Computed values

We ran dielectric-dependent range-separated hybrid r2SCAN on gold atom replacing selenium in a free-standing 2H-MoSe<sub>2</sub> monolayer and found that its most stable charge with Fermi level in mid gap is 0.00 e, its highest stable charge is 1 e and its lowest stable charge is -1 e. When a Si atom (bonded to 2 H, and to 3 Cu of the surface) of intact adsorbed Si3H8 on clean Cu(111) surface (coverage = 1.14/nm2) is calculated with RPBE ΔSCF on r2SCAN+rVV10 geometries (remark: not checked against measurements; partly dissociated, with a bond stretched by over 18%), the core-level Si 2p3/2 binding-energy shift (relative to Si bonded to 2 H and 2 Si in gaseous Si3H8, after adding the adsorbate-free surface's work function) is -1.82 eV. When a surface Ru atom (bonded to H and 9 Ru, and to C of the adsorbate; level with the adsorbate-free surface's top heavy atom; one of 3 alike) beside reacted RuCp2 (split into C10H9Ru (on Ru) and H (on Ru)) on clean Ru(0001) surface (coverage = 0.99/nm2) is calculated with r2SCAN on r2SCAN+rVV10 geometries (remark: other products may be lower), the Bader charge of Ru (ground state) is 0.03 e and the Bader charge of Ru (with the core hole, counting its charge) is -0.25 e. When interstitial O at the Σ3 (111)[1-10] symmetric tilt grain boundary in bcc W (one O atom per 0.17 nm² of boundary, pulled along its normal at 0 K with the lateral lattice held, 30-site bicrystal 4.5 Å across at its narrowest with boundaries 14 Å apart) is calculated with PBEsol (remark: not checked against measurements), the change in the ideal tensile strength from the clean boundary's is -51.7 %. We ran ωB97X-D3(BJ) on gaseous WCp2H2⁻ (doublet, anion of: bis(cyclopentadienyl)dihydridotungsten) (remark: the ion is at best metastable) and found that its shortest W-C distance (center to ligand) is 2.147 Å, its longest W-C distance (center to ligand) is 2.850 Å, its W-H distance (center to ligand) is 1.743 Å, its Cp-W-Cp angle is 129 degrees, its smallest Cp-W-H angle is 108 degrees and its largest Cp-W-H angle is 112 degrees. When CH<sub>4</sub> adsorbate on clean α-quartz SiO<sub>2</sub>(0001), siloxane-terminated (0.70 intact molecules per nm²) is calculated with RPBE-D3//r2SCAN+rVV10 (remark: not checked against measurements), the adsorption energy (negative if bound) is -0.15 eV. When the reaction Ga(CH3)2* + F* + CH4(g) → Ga(CH3)3* + HF(g) at a top Ga atom (originally bonded to 3 N and 3 F) on GaN(0001), with three F for every four top Ga atoms (1.40 nm² surface cell) is calculated with rev-vdW-DF2//r2SCAN+rVV10 (remark: not checked against measurements; a state may be metastable; the polar slab has an unscreened field), the reaction energy of the ligand's uptake is 1.66 eV. When the gas-phase reaction Pd(acnac)2 → Pd(acnac) + acnac (acnac: 4-methylamino-3-penten-2-onato) is calculated with CCSD(T)//PBE0-D3(BJ) (remark: not checked against measurements), the bond dissociation enthalpy at 298 K is 382.0 kJ/mol. We ran PBEsol ΔSCF on r2SCAN+rVV10 geometries on a C atom (bonded to 3 H and C; one of 2 alike) of intact adsorbed acetone on pristine NiAl(110) (coverage = 1.08/nm2) (remark: its lab check passed, but had no case like this) and found that its core-level C 1s binding energy (from the Fermi level, calibrated to one measured line) is 284.25 eV. We ran RPBE on rescaled r2SCAN geometries on a sulfur interstitial defect in cubic IrAl (space group Pm-3m, cubic) (in equilibrium with S<sub>2</sub> at 1 bar, compound phases excluded) (remark: not checked against measurements; the real crystal is probably full of vacancies, unlike this ideal one; the small cell strains the interstitial, raising its energy) and found that its log10 of the solubility in S atoms per host atom (100 °C) is -81.7, its log10 of the solubility in S atoms per host atom (400 °C) is -47.3 and its log10 of the solubility in S atoms per host atom (800 °C) is -31.2. When antipolar o-HfO<sub>2</sub> (Pbca) containing 6.25% Y and 6.25% Sc on a cation basis plus compensating V_O on 3.12% of the O sublattice (cell and ions relaxed to zero stress, single Hf<sub>28</sub>Y<sub>2</sub>Sc<sub>2</sub>O<sub>62</sub> SQS cell) is calculated with r2SCAN+rVV10 (remark: not checked against measurements), the energy relative to the polar Pca21 phase is -10.1 meV per formula unit. When an In atom (with a share of the trapped electrons; neighbours O at 2.09, 2.14, 2.14 and 2.28 Å; nearest metal In at 3.08 Å; 1.81 Å from the defect) at an O vacancy holding one H (charge -1; as H on metal; the missing O was bonded to 3 In; nearest metals In at 1.8 Å, In at 1.9 Å, In at 2.2 Å, In at 3.5 Å and In at 3.5 Å) in a-In<sub>2</sub>O<sub>3</sub> is calculated with r2SCAN (remark: a learned potential made the glass; it may ionize in a larger cell; metals trap two of the electrons, and in HSE06 such forms are almost never as stable as charge +1), the gain of s electrons in the atom's sphere (relative to the same atom without the defect) is 0.05. When AlH3 adsorbed on Ni(111) is calculated with optB88-vdW//rev-vdW-DF2 (remark: the same calculation in rev-vdW-DF2 missed its lab check on binding energies), the harmonic free energy of adsorption at 10 Pa (200 °C) is -1.14 eV, the harmonic free energy of adsorption at 10 Pa (300 °C) is -0.90 eV and the harmonic free energy of adsorption at 10 Pa (400 °C) is -0.66 eV. We ran LDA + Landauer transport on Co on the Si site at the Σ11 (113)[1-10] symmetric tilt grain boundary of fluorite-structured CoSi<sub>2</sub> (1.07 solute atoms/nm²) (remark: the same calculation in r2SCAN missed its lab check on pure metals' clean boundaries; what a magnetic solute adds depends strongly on the functional; the functionals differ on the solute's moment; may not be converged; its magnetic state is unsure) and found that its specific resistance added to the clean boundary's is -0.24 fΩ m², its specific resistance is 1.62 fΩ m², its mean electron reflection probability is 56.8 % and its Landauer conductance per area is 0.3515 ×10¹⁵ S/m². When an O atom (bonded to 1 In, 1 Ga and 2 Zn; 2.10 Å from the defect) at an O vacancy holding one H (charge +1; as H on metal; the missing O was bonded to 3 Ga and 1 Zn; nearest metals Ga at 2.1 Å, Zn at 2.2 Å, Ga at 2.4 Å, Ga at 2.5 Å and Ga at 3.1 Å) in amorphous InGaZnO4 of low density (5.53 g/cm³) is calculated with HSE06 on r2SCAN geometries (remark: such values missed their lab check; a learned potential made the glass; the structure isn't a minimum in HSE06), the quadrupole coupling C_Q of ¹⁷O is -2.08 MHz. When HfO<sub>2</sub> in the tetragonal P42/nmc structure with Mg replacing 6.25% of the cations, charge-balanced by vacancies on 3.12% of the O sites (cell and ions relaxed to zero stress, single Hf<sub>30</sub>Mg<sub>2</sub>O<sub>62</sub> SQS cell) is calculated with LDA (remark: the same calculation in r2SCAN+rVV10 missed its lab check; the tetragonal cell is distorted, and is tetragonal only on average), the mean static permittivity (at fixed strain) is 30.0, the lowest principal static permittivity (at fixed strain) is 20.4, the middle principal static permittivity (at fixed strain) is 30.5 and the highest principal static permittivity (at fixed strain) is 39.0.